At the r²SCAN level, tetragonal Pd14ZnAl in P4/mmm shows an electron occupation of the 4d subshell per palladium atom of 9.3, an EF-referenced center of mass of the occupied Pd 4d partial DOS of -2.59 eV, an electron occupation of the 3d subshell per zinc atom of 10, an EF-referenced center of mass of the occupied Zn 3d partial DOS of -6.98 eV, an electron occupation of the 3p subshell per aluminum atom of 2.0 and an EF-referenced center of mass of the occupied Al 3p partial DOS of -3.94 eV. At the r²SCAN level, TaRhSi in P21/m shows an electron occupation of the 5d subshell per tantalum atom of 4.0, an EF-referenced center of mass of the occupied Ta 5d partial DOS of -2.99 eV, an electron occupation of the 4d subshell per rhodium atom of 8.3, an EF-referenced center of mass of the occupied Rh 4d partial DOS of -3.59 eV, an electron occupation of the 3p subshell per silicon atom of 2.9 and an EF-referenced center of mass of the occupied Si 3p partial DOS of -4.37 eV. According to r²SCAN, triclinic Ti13S24 in P-1 has an electron occupation of the 3d subshell per titanium atom of 2.7, an electron occupation of the 3p subshell per sulfur atom of 4.6 and an EF-referenced center of mass of the occupied S 3p partial DOS of -3.55 eV. According to r²SCAN, tetragonal HfPd5As in P4/mmm has an electron occupation of the 5d subshell per hafnium atom of 2.7, an EF-referenced center of mass of the occupied Hf 5d partial DOS of -3.74 eV, an electron occupation of the 4d subshell per palladium atom of 9.2, an EF-referenced center of mass of the occupied Pd 4d partial DOS of -3.74 eV, an electron occupation of the 4s subshell per arsenic atom of 1.6 and an EF-referenced center of mass of the occupied As 4s partial DOS of -12.24 eV. According to r²SCAN, hexagonal Hg3AsS4Cl in P63mc has an electron occupation of the 5d subshell per mercury atom of 9.9, an occupied Hg 5d band center relative to the valence band maximum of -6.17 eV, an electron occupation of the 4s subshell per arsenic atom of 1.8, an occupied As 4s band center relative to the valence band maximum of -10.17 eV, an electron occupation of the 4p subshell per arsenic atom of 2.7 and an electron occupation of the 3p subshell per sulfur atom of 4.7. At the r²SCAN level, trigonal Ba3Zn2In2Ge4 in P-3m1 shows an electron occupation of the 5p subshell per indium atom of 1.9, an EF-referenced center of mass of the occupied In 5p partial DOS of -4.15 eV, an electron occupation of the 4s subshell per germanium atom of 1.6, an EF-referenced center of mass of the occupied Ge 4s partial DOS of -8.14 eV, an electron occupation of the 4p subshell per germanium atom of 3.8 and an EF-referenced center of mass of the occupied Ge 4p partial DOS of -2.10 eV. According to r²SCAN, cubic WSi in P213 has an electron occupation of the 5d subshell per tungsten atom of 5.2, an EF-referenced center of mass of the occupied W 5d partial DOS of -3.21 eV, an electron occupation of the 3p subshell per silicon atom of 2.7 and an EF-referenced center of mass of the occupied Si 3p partial DOS of -4.46 eV. According to r²SCAN, orthorhombic La2Rh4Ga3 in Cmce has an electron occupation of the 4s subshell per gallium atom of 1.1, an EF-referenced center of mass of the occupied Ga 4s partial DOS of -6.88 eV, an electron occupation of the 4p subshell per gallium atom of 2.0 and an EF-referenced center of mass of the occupied Ga 4p partial DOS of -3.02 eV. At the r²SCAN level, orthorhombic AuScSnS3 in Pnma shows an electron occupation of the 3p subshell per sulfur atom of 4.7 and an occupied S 3p band center relative to the valence band maximum of -3.32 eV. At the r²SCAN level, orthorhombic Ba6Pd3O in Cmc21 shows an electron occupation of the 5p subshell per barium atom of 5.9, an EF-referenced center of mass of the occupied Ba 5p partial DOS of -14.09 eV, an electron occupation of the 4d subshell per palladium atom of 9.7, an EF-referenced center of mass of the occupied Pd 4d partial DOS of -2.65 eV, an electron occupation of the 2p subshell per oxygen atom of 5.3 and an EF-referenced center of mass of the occupied O 2p partial DOS of -3.71 eV. At the r²SCAN level, orthorhombic Ca3Mg2Al in Cmmm shows an electron occupation of the 3p subshell per aluminum atom of 3.4 and an EF-referenced center of mass of the occupied Al 3p partial DOS of -1.24 eV. According to r²SCAN+U, orthorhombic Ba2CeNiO5 in Cmc21 has an electron occupation of the 5p subshell per barium atom of 5.9, an occupied Ba 5p band center relative to the valence band maximum of -11.16 eV, an electron occupation of the 5d subshell per cerium atom of 1.6, an occupied Ce 5d band center relative to the valence band maximum of -3.01 eV, an electron occupation of the 4f subshell per cerium atom of 0.9 and an occupied Ce 4f band center relative to the valence band maximum of -1.62 eV. According to r²SCAN, Gd2VZnAs2O2 in P-4m2 has an electron occupation of the 3d subshell per zinc atom of 10, an EF-referenced center of mass of the occupied Zn 3d partial DOS of -8.06 eV, an electron occupation of the 4s subshell per arsenic atom of 1.7, an EF-referenced center of mass of the occupied As 4s partial DOS of -11.62 eV, an electron occupation of the 4p subshell per arsenic atom of 4.2 and an EF-referenced center of mass of the occupied As 4p partial DOS of -3.41 eV. According to r²SCAN+rVV10, monoclinic C8H3Cl2FN2 in P21/c has an electron occupation of the 3p subshell per chlorine atom of 5.0, an occupied Cl 3p band center relative to the valence band maximum of -2.96 eV, an electron occupation of the 2p subshell per fluorine atom of 5.3 and an occupied F 2p band center relative to the valence band maximum of -5.83 eV. At the r²SCAN level, Ba2NdSbO6 in R-3 shows an electron occupation of the 5p subshell per barium atom of 5.9, an occupied Ba 5p band center relative to the valence band maximum of -10.68 eV, an electron occupation of the 5d subshell per neodymium atom of 1.4, an occupied Nd 5d band center relative to the valence band maximum of -2.25 eV, an electron occupation of the 5s subshell per antimony atom of 0.7 and an occupied Sb 5s band center relative to the valence band maximum of -6.95 eV. According to r²SCAN, La2PdO4 in Cmce has an electron occupation of the 2p subshell per oxygen atom of 4.8 and an occupied O 2p band center relative to the valence band maximum of -2.24 eV. According to r²SCAN, Sr2Pd3ZnAs4 in P-4m2 has an electron occupation of the 4d subshell per palladium atom of 9.3, an EF-referenced center of mass of the occupied Pd 4d partial DOS of -3.43 eV, an electron occupation of the 3d subshell per zinc atom of 10, an EF-referenced center of mass of the occupied Zn 3d partial DOS of -7.79 eV, an electron occupation of the 4s subshell per arsenic atom of 1.7 and an EF-referenced center of mass of the occupied As 4s partial DOS of -11.29 eV. At the r²SCAN level, orthorhombic RhCuZn6 in Pmm2 shows an electron occupation of the 4d subshell per rhodium atom of 8.9, an EF-referenced center of mass of the occupied Rh 4d partial DOS of -2.48 eV, an electron occupation of the 3d subshell per copper atom of 9.8, an EF-referenced center of mass of the occupied Cu 3d partial DOS of -3.47 eV, an electron occupation of the 3d subshell per zinc atom of 10 and an EF-referenced center of mass of the occupied Zn 3d partial DOS of -7.74 eV. According to r²SCAN+U, rhombohedral NiFeO3 in R3 has an electron occupation of the 3d subshell per nickel atom of 8.2, an occupied Ni 3d band center relative to the valence band maximum of -2.74 eV, an electron occupation of the 3d subshell per iron atom of 5.7, an occupied Fe 3d band center relative to the valence band maximum of -5.57 eV, an electron occupation of the 2p subshell per oxygen atom of 5.1 and an occupied O 2p band center relative to the valence band maximum of -3.24 eV. According to r²SCAN, orthorhombic Ti5Co6In in Cmmm has an electron occupation of the 3d subshell per titanium atom of 2.9, an EF-referenced center of mass of the occupied Ti 3d partial DOS of -2.30 eV, an electron occupation of the 3d subshell per cobalt atom of 7.8, an EF-referenced center of mass of the occupied Co 3d partial DOS of -2.43 eV, an electron occupation of the 5s subshell per indium atom of 1.2 and an EF-referenced center of mass of the occupied In 5s partial DOS of -6.91 eV. According to r²SCAN, Rb2Li2PuO6 in R-3m has an electron occupation of the 4p subshell per rubidium atom of 5.9, an occupied Rb 4p band center relative to the valence band maximum of -9.03 eV, an electron occupation of the 6d subshell per plutonium atom of 1.7, an occupied Pu 6d band center relative to the valence band maximum of -3.08 eV, an electron occupation of the 5f subshell per plutonium atom of 4.7 and an occupied Pu 5f band center relative to the valence band maximum of -2.19 eV. At the r²SCAN+rVV10 level, monoclinic C24H12Cl4O8S8 in C2/m shows an electron occupation of the 3p subshell per sulfur atom of 3.7, an occupied S 3p band center relative to the valence band maximum of -5.09 eV, an electron occupation of the 3p subshell per chlorine atom of 5.1 and an occupied Cl 3p band center relative to the valence band maximum of -4.13 eV. At the r²SCAN level, orthorhombic HfTi5Pt6 in Cmmm shows an electron occupation of the 5d subshell per hafnium atom of 3.1, an EF-referenced center of mass of the occupied Hf 5d partial DOS of -3.17 eV, an electron occupation of the 3d subshell per titanium atom of 2.9, an EF-referenced center of mass of the occupied Ti 3d partial DOS of -2.13 eV, an electron occupation of the 5d subshell per platinum atom of 8.9 and an EF-referenced center of mass of the occupied Pt 5d partial DOS of -4.21 eV. According to r²SCAN, EuGa2 in Imma has an electron occupation of the 4p subshell per gallium atom of 2.0 and an EF-referenced center of mass of the occupied Ga 4p partial DOS of -2.85 eV.